DFT results

We ran GGA-PBE on Re2SSe3 in P3m1 (remark: doubtful: it includes the strain energy of another functional's geometry) and found that its energy of formation is -0.10 eV/atom.
We ran GGA-PBE on trigonal Mg6S5Se in P3m1 and found that its energy of formation is -1.40 eV/atom.
When MnFeNi2 in C2/m (+2% uniaxial strain along [100], other dimensions held) is calculated with MEAM (force field) (remark: not the ground state), the energy relative to the unstrained cell is 3.906 meV/atom and the uniaxial stress, positive in tension is 5.282 GPa.
When orthorhombic NbWCN in Pmm2 is calculated with LDA (remark: doubtful: it includes the strain energy of another functional's geometry), the energy of formation is -0.85 eV/atom.
We ran PET-OMat-S (machine-learned potential) on orthorhombic AgNaSe (silver sodium selenide) in Pnma and found that its shear modulus (Hill average) is 16.53 GPa, its Young's modulus (Hill average) is 43.58 GPa, its Poisson's ratio (Hill average) is 0.318, its longitudinal speed of sound in a polycrystal is 3.423 km/s, its transverse speed of sound in a polycrystal is 1.769 km/s and its elastic Debye temperature is 210.5 K.
We ran GGA-PBE on trigonal MgCd5O6 (magnesium cadmium oxide) in P3m1 (remark: doubtful: the gap is so narrow that the bands may be crossed or inverted) and found that its calculated smallest direct gap is 0.055 eV.
We ran SevenNet-0 (machine-learned potential) on Hg4SeTe2S in Aem2 (-0.75% biaxial strain in the (001) plane) and found that its volume is 32.7 Å³/atom.
We ran GGA-PBE on SiGe in Pmma (+3.6% shear strain between [010] and [100]) and found that its energy relative to the unstrained cell is 3.704 meV/atom and its shear stress is 1.500 GPa.
When rhombohedral ordered In0.5Al1.5O3 in R3 is calculated with LDA, the hole mass (harmonic mean over directions) is 2.167 m_e.
We ran HSEsol on SnHf2SiO8 in Cmm2 and found that its calculated band gap is 4.61 eV.
When monoclinic ordered MoSe0.5Te1.5 in P2_1/m (applied [001]–[010] shear of +3.38%) is calculated with r²SCAN+D3(BJ), the mean distance to the nearest neighbour is 2.665 Å, the shortest distance from Mo to its first shell of neighbours is 2.509 Å and the longest distance from Mo to its first shell of neighbours is 2.871 Å.
We ran r²SCAN on hexagonal Sr-In-Sn compound SrInSn in P6_3/mmc and found that its volume is 31.6 Å³/atom.
We ran PBE+D3(BJ) on CdBiO2Cl in P21/m (-1% uniaxial strain along [001]) and found that its calculated smallest direct gap is 3.086 eV.
When trigonal Te in P3_221 is calculated with LDA, the lowest optical phonon at the zone centre (negative if imaginary) is 81.25 cm⁻¹.
We ran LDA on rhombohedral Ir-Co compound IrCo in R-3m (uniaxially strained by +3.6% along [11-20], zero transverse strain) and found that its mean distance to the nearest neighbour is 2.548 Å, its shortest distance from Ir to its first shell of neighbours is 2.548 Å and its longest distance from Ir to its first shell of neighbours is 2.706 Å.
When monoclinic Ge2CO6 in C2 (+0.8% (001) biaxial strain) is calculated with GGA-PBEsol, the energy relative to the unstrained cell is 0.420 meV/atom and the mean in-plane stress, positive in tension is 0.912 GPa.
When hexagonal Ag-In compound Ag2In in P6_3/mmc is calculated with GGA-PBE, the energy of formation is 0.00 eV/atom.
When trigonal Ge2Bi2O5 in P-3m1 is calculated with rev-vdW-DF2, the energy of formation is -0.97 eV/atom.
When orthorhombic ordered Cd0.8Zn0.2Te in Imm2 (-4.5% biaxial strain parallel to (001), zero out-of-plane strain) is calculated with optB88-vdW, the hole mass (harmonic mean over directions) is 0.169 m_e.
We ran r²SCAN on rhombohedral RuCoSi4 (ruthenium cobalt silicide) in R-3m (at 1.5 gigapascals) and found that its density of states within about 0.2 eV of the Fermi level is 0.281 states/eV per atom.
We ran GW (G₀W₀@LDA) on orthorhombic ordered Sn0.5Si0.5O2 in Cmmm and found that its calculated band gap is 4.33 eV.
We ran r²SCAN on B1 LaAs (remark: doubtful: so small a gap may close between the k-points) and found that its calculated band gap is 0.06 eV.
When tetragonal PbSn4Se5 (lead tin selenide) in I4/mmm is calculated with HSE06, the calculated band gap is 0.17 eV.
We ran GGA-PBE on 15R-SiC and found that its mean electron mass is 0.35 m_e. In experiments on it, the electron mass is 1 m_e (15R).